Computed values

| Compound | Space group | System | Theory | Remark | Result |
|---|---|---|---|---|---|
| antiferrodistortive strontium titanate | - | ruthenium atom occupying a titanium lattice site, charge +2, spin 1, about C1 symmetry, nucleus: O with 1 Ru at 1.88 Å, 1 Ti at 2.12 Å and 2 Sr at 2.70 to 2.73 Å, 1.88 Å from the atom with the most spin | HSE06 | some of the distortion may be the host's own | ¹⁷O A-tensor eigenvalue of smallest magnitude 4.68 MHz; oxygen-17 hyperfine interaction tensor eigenvalue with the middle absolute value 6.82 MHz; ¹⁷O principal hyperfine coupling constant (largest in magnitude) -22.1 MHz; core-polarization contribution to the ¹⁷O isotropic hyperfine coupling constant 5.93 MHz |
| thermal ALD of CuAl on Al/Cu-terminated η2-CuAl(001) (axes b < c < a) from Cu(hfac)(vtms), then Al(CH3)3 | - | doses: 10 Pa for 2 s then 100 Pa for 10 s, with 5 s purges, hfac: hexafluoroacetylacetonate, vtms: vinyltrimethylsilane, SiC5H12 | a mean-field microkinetic model on optB88-vdW//rev-vdW-DF2 (worse than guessing on published processes) | this model missed its lab check; the precursor already loosens a ligand as it lands; the model has no sink for the precursor's carbon, so any that stays limits growth; saturation is unsure, as dense layers rebuild the surface; no growth of CuAl, with solid Al2O3 favoured; that may be false, as this functional puts deposition too far uphill; not yet steady | net per-cycle Al growth at 300 °C 0.016 atoms/nm²; net per-cycle Cu growth at 300 °C 0.00 atoms/nm² |
| C on Ga's site with added H near the interface of Al2O3 on GaN(0001) | - | 3.3 Å into the GaN from interface 1, the Ga face, (0001), of GaN against Al2O3 | r2SCAN | one site in one model; includes a wider rearrangement of the stack; an unsure charge correction; the passivant doesn't stay bonded at the defect; not checked against measurements | Eb,H (positive if bound) w.r.t. interstitial H 5.1 Å into GaN at EF = EV(GaN) 0.47 eV |
| cubic boron arsenide | F-43m | vanadium atom occupying a boron lattice site, spin-polarized, total moment 2 μB at charge state 0 and 3 μB at charge state -1, not the lowest-energy structure but a metastable one at charge state -1 | r2SCAN + one-dimensional multiphonon theory with HSE06 coupling | one charge would lose its carrier to a band; such values missed their lab check badly, and real capture can be far faster | direct NMP electron capture cross section, 300 K, charge state 0 4.4e-17 cm² |
| the gas-phase dissociative electron attachment e⁻ + SbH(iPr)2 → Sb(iPr)2 + H⁻ | - | - | PBE0-D3(BJ)//ωB97X-D3(BJ) | not checked against measurements | minimum energy thermochemically required for the reaction at 0 K 2.16 eV |
| amorphous indium aluminum zinc oxide (In:Al:Zn = 3:1:2 in atomic ratio) with interstitial hydrogen | - | avg. over sites | HISS | a learned potential made the glass; not checked against measurements; in r2SCAN it would probably ionise first at some sites; a larger cell would probably lower r2SCAN's barrier at most sites | minimum one-step migration barrier of H from a metal cation to a lattice oxygen, giving OH, in the -1 charge state 1.37 eV |
| the gas-phase protolysis In(CH3)2F + HF → In(CH3)F2 + CH4 | - | - | transition-state theory with Eckart tunneling on PW6B95-D3(BJ)//ωB97X-D3(BJ) | the same calculation in ωB97M-V missed its lab check on rates | log₁₀[k∞(100 °C)/(cm³ molec⁻¹ s⁻¹)] -17.4; log₁₀[k∞(200 °C)/(cm³ molec⁻¹ s⁻¹)] -16.5; log₁₀[k∞(300 °C)/(cm³ molec⁻¹ s⁻¹)] -15.8; log₁₀[k∞(400 °C)/(cm³ molec⁻¹ s⁻¹)] -15.3 |
| bare CoSi2(111), ending in a Si-Co-Si trilayer | - | ordered monolayer of the carboxylic acid C5H10O2 (R-COOH → RCOO* + ½ H2, R = butyl) | rev-vdW-DF2 | this kind of calculation missed its lab check; at one density or more, includes a rearrangement of the surface | packing density with the lowest energy per molecule among 3.28, 4.1 and 5.47 4.10 molecules/nm² |
| initially bare MgO(100), then modified (O replaced by 2 F: 5.7 per nm²) | - | recoil ejection of F from the surface, kick along the outward normal to the F atom, which has 3 F-Mg bonds to the surface and is outermost, 1.41 nm² cell at 0 K, one trajectory after a recoil of 10.26 eV | r2SCAN molecular dynamics | the fragment may still share charge with the slab where its flight was stopped | change in potential energy ΔU at t = 42.89 fs 5.82 eV; change in potential energy ΔU at t = 51.71 fs 6.39 eV |
| gallium nitride (GaN) | - | lithium atom occupying a gallium lattice site neighboring a scandium atom occupying a gallium lattice site, charge -1, spin 1/2, about C1 symmetry, nucleus: Sc with 4 N at 1.99 to 2.11 Å, part of the defect, 4.65 Å from the atom with the most spin | r2SCAN on HSE06 geometries | - | net spin within the atom's Voronoi cell 0.003 electrons |
| iridium monosilicide (IrSi) | Pnma | suspended (001)-oriented film, 1.26 nm in thickness,, 16-atomic-layer slab, Si-terminated on both sides, unrelaxed spacing of 0.89 Å to the subsurface Ir layer, T = 300 K, transport along [010], projected onto atomic spheres | r2SCAN | - | G_layer/G_total (ballistic, layer 1 from the top, Si) 2.8 %; G_layer/G_total (ballistic, layer 2 from the top, Ir) 9.1 %; G_layer/G_total (ballistic, layer 3 from the top, Ir) 16.6 %; G_layer/G_total (ballistic, layer 4 from the top, Si) 1.4 %; G_layer/G_total (ballistic, layer 5 from the top, Si) 1.1 %; G_layer/G_total (ballistic, layer 6 from the top, Ir) 9.2 % |
| the aqueous cleavage of the In-O bond of In(OH)F(H2O)-OIn(OH)2(H2O) (a cluster model of In2O3) by HF2⁻ | - | 3 further explicit waters, etchant at 1 mol/L, a path on which the metal first binds the new group | ωB97M-V/C-PCM//B3LYP-D4 | this method missed its lab check; the change with temperature is unreliable; the metal has fewer neighbors than in many solids, so may react far more easily than its film; the metal may hold too few waters; ωB97M-V's barriers on metals are below measured ones; forms with a further bridge, which can be much lower, were left out | per-bond log10 TST rate (rate in s⁻¹) for 1 M etchant at T = 80 °C 5.8 |
| amorphous indium gallium zinc oxide with an atomic ratio of In:Ga:Zn = 1:1:2 | - | O atom (bonded to 1 In and 2 Ga; 3.46 Å from the defect) at interstitial H (charge +1; as a hydroxyl; nearest metals Zn at 2.5 Å, Zn at 2.5 Å, In at 2.7 Å, In at 2.7 Å and In at 2.7 Å) | r2SCAN | such values missed their lab check; a learned potential made the glass; includes a lasting rearrangement of the glass | ¹⁷O quadrupole coupling C_Q (eQV_zz/h) -3.81 MHz; quadrupole asymmetry parameter η 0.71 |
| monoclinic gallium oxide | - | beryllium atom occupying a gallium lattice site neighboring a silicon atom occupying a gallium lattice site, most stable geometry for each charge state | HSE06 | the supercell may bias an open shell's anisotropy; not checked against measurements | lowest principal elastic dipole moment at charge +1 and EF = Ev (positive sign: defect expands the lattice) -14.7 eV; intermediate principal value of the elastic dipole tensor (positive = expansive) for charge state +1, Fermi level at the VBM -13.2 eV; highest principal component of the elastic dipole tensor, P_max (charge state +1, Fermi level at the valence band maximum, positive for expansion of the host) -8.5 eV |
| oxygen interstitial near the heterointerface of an amorphous Al2O3 film on amorphous In3GaZn2O8 | - | d = 2.9 Å from interface 2 (a-Al2O3 side), Al_2In_1 neighbour shell at q = +2, Al_2Zn_1 at q = -2 | r2SCAN | one site in one model; a metastable level in HSE06; the glass itself may hold the carrier; includes a wider rearrangement of the stack; not converged with the cell's size; its depth differs with its charge; the same calculation in HSE06 missed its lab check | thermodynamic transition level ε(-1/-2) relative to the valence band maximum of amorphous In3GaZn2O8 0.18 eV |
| NaCl-type GaN with 16.7% Be and 16.7% Ge substitution on the cation sublattice | - | 0 GPa, Ga32Be8Ge8N48 quasirandom supercell, single configuration | PBEsol | not checked against measurements | a-axis length 4.207 Å |
| product complex for the gas-phase protonolysis reaction SiH2I2 + CH3C(O)OH → SiH2IOC(CH3)(O) + HI | - | multiplicity = 1 | ωB97X-D3(BJ) | - | length of the Si–I bond that is cleaved in the reaction 4.35 Å; Si–I Mayer BO (bond cleaved in the reaction) 0.00; length of the H–O bond that is cleaved in the reaction 2.48 Å; H–O Mayer BO (bond cleaved in the reaction) 0.00; Si-O internuclear distance for the bond formed in going from reactants to products 1.68 Å; Mayer bond index of the Si-O bond that the reaction creates 1.09 |
| rhombohedral bismuth selenide | - | interstitial titanium | HSE06 | a lower state may be missing; spin-orbit coupling matters here, and is left out; less sure for a partly filled d or f shell; a charge may not be stable; this method missed its lab check | E(3+/4+) - E_VBM 0.11 eV; E_CBM - E(3+/4+) 0.73 eV |
| Si diffusion along the symmetric tilt grain boundary of hcp Ru with boundary plane (10-13) and tilt axis [1-210] | - | - | r2SCAN | this method missed its lab check | sum of migration energy along [1-210] and any defect formation energy 3.06 eV; sum of migration energy along [30-3-2] and any defect formation energy 4.47 eV; activation energy difference relative to bulk diffusion, along the easiest direction -1.26 eV; segregation-corrected activation energy difference, Qgb + E_seg − Q_bulk (easiest direction) -1.96 eV |
| bare rutile TiO2(110) | - | ordered monolayer of the carboxylic acid C19H38O2 (R-COOH → RCOO* + H*, R = octadecyl, H* on a surface anion), 3.49 molecules per nm², 2 per cell | r2SCAN+rVV10 on rev-vdW-DF2 geometries | this kind of calculation missed its lab check; sensitive to the slab's thickness; such changes were mostly too negative | ΔWF upon coating (vacuum-level offset, band bending not included) -1.32 eV |
| reaction Ru(tmm)(CO)3* → Ru(tmm)(CO)2* + CO* on Al-terminated RuAl(100) precovered with 3.1 CH3CH(CH2)CH3 per nm² | - | 1.61 nm² cell, tmm: trimethylenemethane | RPBE//rev-vdW-DF2 | the reactant is unbound in this method, so this means little | energy barrier for the surface reaction from the adsorbed initial state 0.83 eV |
| initially bare rutile SnO2(110), after replacing 7.0 O per nm² by S | - | reaction O(surface) + 1/2 S2(g) → S(surface) + 1/2 O2(g), 1.29 nm² supercell | HSE06//r2SCAN+rVV10 | not checked against measurements; sensitive to the slab's thickness | ΔEr averaged over coverage from 0 to this value 1.23 eV |
| diffusion of the interstitial C along the coincidence interface of Si-terminated NiSi2(111) with Si-terminated 3C-SiC(111) | - | 9:13 lattice match, 13.9° rotation, strains of 2.9% and 2.9% in SiC | r2SCAN | this method missed its lab check; an idealized interface; some host atoms leave their sites in the lowest form | E_seg relative to the same defect in bulk NiSi2 (negative = bound) -1.87 eV |
| polar Pca2₁ phase of HfO2 with 6.25 cat.% Ba and compensating vacancies on 3.12% of O sites | - | (111) film, -2% biaxial strain, Hf30Ba2O62 SQS cell, single domain, axis 1 = long axis, axis 3 ∥ P (fluorite reference) | r2SCAN | not checked against measurements | piezoelectric stress constant e33 -2.06 C/m2; piezoelectric stress constant e31 -1.70 C/m2; piezoelectric stress constant e32 -2.30 C/m2; piezoelectric stress constant e15 -0.44 C/m2; piezoelectric stress constant e24 0.46 C/m2 |
| amorphous InZnO_x (In/Zn = 1/5) | - | Zn atom (bonded to 4 O; to 5 O without the defect; 2.31 Å from the defect) at an O vacancy (charge 0; the missing O was bonded to 2 In and 2 Zn; nearest metals Zn at 1.7 Å, In at 1.9 Å, In at 2.3 Å, Zn at 2.3 Å and Zn at 2.9 Å) | r2SCAN | not checked against measurements; a learned potential made the glass; it may ionize in a larger cell; with the core hole its sign may differ | initial-state zinc 1s core-electron binding energy minus its mean value in the film without defects 0.06 eV; initial-state contribution to the Zn 1s binding energy shift, referenced to the same atom with no defect present 0.49 eV |
| (001)-oriented polar orthorhombic HfO2 (space group Pca2_1) between short-circuited (110)-oriented tungsten electrodes | - | N = 8 cation planes, bcc W electrodes strained to the film lattice, abrupt monodomain model, P from the cubic (Fm-3m) fluorite reference, top interface modified by −1/2 O and +1/2 N per outermost cation, P toward the top interface | r2SCAN+rVV10 | not checked against measurements | out-of-plane polarization ratio P_mid-film/P_bulk 94 % |
| TDMAT adsorbed on the bare Ta(110) surface | - | molecularly adsorbed at 0.81 per nm² | vdW-DF2 | - | d_min(N_ads-Ta_surf) 2.29 Å |
| Pb_1 on clean InP(110) | - | - | transition-state theory on rev-vdW-DF2 with r2SCAN+rVV10's prefactor | the same calculation in r2SCAN+rVV10 missed its lab check on barriers | single-path hopping rate in the second most favourable direction at 25 °C 6.3e-05 s⁻¹; single-path hopping rate in the second most favourable direction at 100 °C 0.12 s⁻¹; single-path hopping rate in the second most favourable direction at 250 °C 690 s⁻¹; single-path hopping rate in the second most favourable direction at 400 °C 83000 s⁻¹ |
| amorphous InGaO_x (In/Ga = 1/5) | - | O atom (bonded to 1 In and 2 Ga; 3.51 Å from the defect) at interstitial H (charge -1; as a hydroxyl; nearest metals Ga at 2.2 Å, Ga at 2.4 Å, In at 2.7 Å, In at 3.0 Å and Ga at 3.2 Å) | r2SCAN | not checked against measurements; a learned potential made the glass; metals trap two of the electrons, and in HSE06 such forms are almost never as stable as charge +1; includes a lasting rearrangement of the glass; without the cell's charged background, about 0.2 eV higher per unit of positive charge; with the core hole its sign may differ | initial-state oxygen 1s core-electron binding energy minus its mean value in the film without defects -0.02 eV; initial-state contribution to the O 1s binding energy shift, referenced to the same atom with no defect present 0.21 eV |
| reduced-density amorphous InGaZnO4 (ρ = 4.75 g cm⁻³) | - | O atom (bonded to 2 In and 1 Zn; 3.38 Å from the defect) at an O vacancy with one H 4.1 Å away (charge +1; as H on metal; the missing O was bonded to 2 Ga and 1 Zn; the metals nearest to the vacant site are Zn at 2.0 Å, Ga at 2.5 Å, Ga at 3.3 Å, In at 3.6 Å and In at 3.7 Å) | r2SCAN | such values missed their lab check; a learned potential made the glass; includes a lasting rearrangement of the glass | ¹⁷O quadrupole coupling C_Q (eQV_zz/h) 5.17 MHz; quadrupole asymmetry parameter η 0.46 |
| diffusion of the F interstitial or interstitialcy along the (11-22) twin boundary in WC-type TaN | - | - | RPBE | not checked against measurements | migration energy barrier in the [1-100] direction 3.18 eV; migration energy barrier in the [11-2-3] direction 0.35 eV; lowest activation energy for migration along the boundary minus that in the bulk -3.02 eV; migration barrier in the easiest direction minus the bulk's, plus the segregation energy -7.53 eV |
| amorphous InZnO_x (In/Zn = 5/1) | - | In atom (neighbours O at 2.07, 2.11, 2.11, 2.21 and 2.47 Å; nearest metal In at 3.05 Å; 2.14 Å from the defect) at an O vacancy (charge +2; the missing O was bonded to 3 In; nearest metals In at 2.1 Å, In at 2.1 Å, In at 2.7 Å, Zn at 3.0 Å and In at 3.8 Å) | HSE06 on r2SCAN geometries | such values missed their lab check, which had only other elements; a learned potential made the glass | C_Q(¹¹⁵In) -356 MHz; quadrupole asymmetry parameter η 0.76 |